Task: estimate the r2SCAN+rVV10 result for substitutional Y_Hf defect at the (010) 180° domain wall of Pca2_1 HfO2 (with the tetragonal pattern kept and the polar layers in register, at -1% biaxial strain across the polar axis, charge -1, defect at (0, 0, 0) of the non-polar parent's cell, one defect per 53 Å² of wall, wall moving with oxygen staying in its cation tetrahedron) (remark: not checked against measurements; uncorrected for its images' field, which can attract the wall).
Answer: overall migration barrier of the domain wall past the defect in the easier direction 0.445 eV and ΔE_barrier for the DW to pass the defect, overall, harder direction 0.521 eV

Task: estimate the r2SCAN on r2SCAN+rVV10 geometries result for a vacancy of oxygen at the 180-degree domain wall on (010) in polar orthorhombic (Pca21) Hf0.5Zr0.5O2 (no sign change of the tetragonal order parameter at the wall, polar sheets in register, layer-by-layer cation order along c, charge +1 defect at (x, y, z) = (0.25, 0.75, 0.25) of the nonpolar parent cell, 3-fold O site, one every 53 Å² of wall, O remains in its metal tetrahedron during wall migration) (remark: not checked against measurements; the wall slides freely from some places; uncorrected for its images' field, which can attract the wall).
Answer: overall migration barrier of the domain wall past the defect in the easier direction 0.277 eV and ΔE_barrier for the DW to pass the defect, overall, harder direction 0.315 eV

Q: What does PBEsol on r2SCAN+rVV10 geometries give for Sc_Al + Sc_Al defect pair at the 180° domain wall parallel to (21-30) in hexagonal wurtzite AlN (array of kinks spaced 2.5 cells apart on an IDB*, wall moves as the kinks move, defect of charge 0 with its members at (0.333, 0.667, 0) and (-0.667, -0.333, 0) of the non-polar parent cell, wall area 123 Å²/defect) (remark: not checked against measurements)?
A: The overall migration barrier of the domain wall past the defect in the easier direction is 1.468 eV, the ΔE_barrier for the DW to pass the defect, overall, harder direction is 1.477 eV and the ΔE‡ for motion of the undefected domain wall, same area of wall is 1.397 eV.

Q: What does PBEsol on r2SCAN+rVV10 geometries give for Sc_Ga + Sc_Ga defect pair at the 180° domain wall parallel to (21-30) in hexagonal wurtzite GaN (array of kinks spaced 2.5 cells apart on an IDB*, wall moves as the kinks move, defect of charge 0 with its members at (0.333, 0.667, 0) and (-0.667, -0.333, 0) of the non-polar parent cell, wall area 87 Å²/defect) (remark: not checked against measurements)?
A: The overall migration barrier of the domain wall past the defect in the easier direction is 1.214 eV, the ΔE_barrier for the DW to pass the defect, overall, harder direction is 1.214 eV and the ΔE‡ for motion of the undefected domain wall, same area of wall is 1.095 eV.

Task: estimate the HSE06 on r2SCAN+rVV10 geometries result for aluminum replacing hafnium paired with a vacancy of oxygen at the 180-degree domain wall on (100) in polar orthorhombic (Pca21) HfO2 (no sign change of the tetragonal X2⁻ mode, polar layers in register, net charge +1, defect at fractional positions (0, 0, 0) and (0.25, -0.25, -0.25) of the nonpolar parent, O site with CN = 3, wall area 51 Å² per defect, wall migration by the shift-inside path (O stays in its cation tetrahedron)) (remark: not checked against measurements; the wall slides freely from some places; the fixed cell favours places midway through a step; depends on the cell's width; uncorrected for its images' field, which can attract the wall).
Answer: overall migration barrier of the domain wall past the defect in the easier direction 0.556 eV and ΔE_barrier for the DW to pass the defect, overall, harder direction 1.124 eV

Task: estimate the PBEsol on r2SCAN+rVV10 geometries result for Sc in place of Zr at the 180° domain wall on (010) in polar orthorhombic (Pca21) ZrO2 (with the tetragonal pattern kept and the polar layers in register, charge -1, defect at (0, 0, 0) of the non-polar parent's cell, one defect per 54 Å² of wall, wall moving with oxygen staying in its cation tetrahedron) (remark: not checked against measurements; the wall slides freely from some places; uncorrected for its images' field, which can attract the wall).
Answer: overall migration barrier of the domain wall past the defect in the easier direction 0.270 eV and ΔE_barrier for the DW to pass the defect, overall, harder direction 0.270 eV

Task: estimate the HSE06 on r2SCAN+rVV10 geometries result for a head-to-tail 90° (011) domain wall in Pca2_1 HfO2 containing the La_Hf–V_O defect complex (a twin that exchanges b and c, by the operation (a,c,b), charge +1, defect at (0.5, 0, 0.5) and (0.25, -0.25, 0.75) of the non-polar parent's cell, 3-fold O site, one defect per 74 Å² of wall, wall moving with oxygen staying in its cation tetrahedron) (remark: not checked against measurements; the periodic cell distorts the wall's potential step; the wall slides freely from some places; only estimated from the clean wall's barrier; uncorrected for its images' field, which can attract the wall).
Answer: overall migration barrier of the domain wall past the defect in the easier direction 0.907 eV and ΔE_barrier for the DW to pass the defect, overall, harder direction 1.147 eV

Q: What does r2SCAN+rVV10 give for Mg in place of Ga paired with Hf in place of Ga at the 180° domain wall on (10-10) in wurtzite GaN (the zigzag inversion boundary IDB*, charge 0, defect at (0.333, 0.667, 0) and (-0.333, 0.333, -0.5) of the non-polar parent's cell, one defect per 99 Å² of wall, wall moving held flat) (remark: not checked against measurements)?
A: The overall migration barrier of the domain wall past the defect in the easier direction is 3.545 eV, the ΔE_barrier for the DW to pass the defect, overall, harder direction is 3.582 eV and the ΔE‡ for motion of the undefected domain wall, same area of wall is 3.439 eV.

Task: estimate the r2SCAN on r2SCAN+rVV10 geometries result for Si in place of Al paired with C in place of N at the 180° domain wall on (11-20) in wurtzite AlN (the armchair inversion boundary, charge 0, defect at (0.333, 0.667, 0) and (-0.333, 0.333, 0) of the non-polar parent's cell, one defect per 107 Å² of wall, wall moving held flat) (remark: not checked against measurements).
Answer: overall migration barrier of the domain wall past the defect in the easier direction 2.419 eV, ΔE_barrier for the DW to pass the defect, overall, harder direction 2.459 eV and ΔE‡ for motion of the undefected domain wall, same area of wall 2.048 eV

Task: estimate the r2SCAN on r2SCAN+rVV10 geometries result for yttrium replacing zirconium paired with a vacancy of oxygen at the 180-degree domain wall on (010) in polar orthorhombic (Pca21) ZrO2 (no sign change of the tetragonal X2⁻ mode, polar layers in register, net charge +1, defect at fractional positions (0, 0, 0) and (-0.25, -0.25, 0.25) of the nonpolar parent, O site with CN = 3, wall area 54 Å² per defect, wall migration by the shift-inside path (O stays in its cation tetrahedron)) (remark: not checked against measurements; the wall slides freely from some places; only estimated from the clean wall's barrier; uncorrected for its images' field, which can attract the wall).
Answer: overall migration barrier of the domain wall past the defect in the easier direction 1.047 eV and ΔE_barrier for the DW to pass the defect, overall, harder direction 1.089 eV

Q: What does LDA on r2SCAN+rVV10 geometries give for a head-to-tail 90° (011) domain wall in Pca2_1 Hf0.5Zr0.5O2 containing the La_Hf–V_O defect complex (a twin that exchanges b and c, by the operation (a,c,b), cations ordered in planes that alternate along a, charge +1, defect at (0, 0, 0) and (0.25, -0.25, -0.25) of the non-polar parent's cell, 3-fold O site, one defect per 75 Å² of wall, wall moving with oxygen staying in its cation tetrahedron) (remark: not checked against measurements; the periodic cell distorts the wall's potential step; the wall slides freely from some places; only estimated from the clean wall's barrier; uncorrected for its images' field, which can attract the wall)?
A: The overall migration barrier of the domain wall past the defect in the easier direction is 0.729 eV and the ΔE_barrier for the DW to pass the defect, overall, harder direction is 0.730 eV.

Q: What does PBEsol on r2SCAN+rVV10 geometries give for a vacancy of oxygen at the 180-degree domain wall on (100) in polar orthorhombic (Pca21) HfO2 (with the tetragonal pattern reversed and the polar layers in register, charge +2, defect at (0.25, 0.25, 0.25) of the non-polar parent's cell, 4-fold O site, one defect per 51 Å² of wall, wall moving with oxygen crossing the cation plane) (remark: not checked against measurements; the wall slides freely from some places; uncorrected for its images' field, which can attract the wall)?
A: The overall migration barrier of the domain wall past the defect in the easier direction is 0.443 eV and the ΔE_barrier for the DW to pass the defect, overall, harder direction is 0.448 eV.

Task: estimate the PBEsol on r2SCAN+rVV10 geometries result for an Sc_Al–O_N complex at the 180° domain wall lying in the (10-10) plane of wurtzite AlN (IDB* (zigzag) domain wall, total defect charge q = +1, defect at x, y, z = (0.333, 0.667, 0) and (-0.333, 0.333, 0) in the non-polar parent phase cell, one per 185 Å² of wall area, no bowing or kinks during wall motion) (remark: not checked against measurements; the path didn't fully converge; uncorrected for its images' field, which can attract the wall).
Answer: overall migration barrier of the domain wall past the defect in the easier direction 5.820 eV and ΔE_barrier for the DW to pass the defect, overall, harder direction 5.828 eV

Q: What does HSE06 on r2SCAN+rVV10 geometries give for a vacancy of O at the 180° domain wall on (100) in polar orthorhombic (Pca21) ZrO2 (with the tetragonal pattern reversed and the polar layers in register, charge 0, defect at (0.25, 0.75, 0.25) of the non-polar parent's cell, 3-fold O site, one defect per 51 Å² of wall, wall moving with oxygen crossing the cation plane) (remark: not checked against measurements; the wall slides freely from some places)?
A: The overall migration barrier of the domain wall past the defect in the easier direction is 0.442 eV and the ΔE_barrier for the DW to pass the defect, overall, harder direction is 0.478 eV.

Task: estimate the HSE06 on r2SCAN+rVV10 geometries result for the B_Al–Sc_Al complex at a (21-30)-oriented 180° domain wall in wurtzite-phase AlN (array of kinks spaced 2.5 cells apart on an IDB*, wall moves as the kinks move, defect of charge 0 with its members at (0.333, 0.667, 0) and (-0.667, -0.333, 0) of the non-polar parent cell, wall area 82 Å²/defect) (remark: not checked against measurements).
Answer: overall migration barrier of the domain wall past the defect in the easier direction 1.277 eV, ΔE_barrier for the DW to pass the defect, overall, harder direction 1.277 eV and ΔE‡ for motion of the undefected domain wall, same area of wall 1.011 eV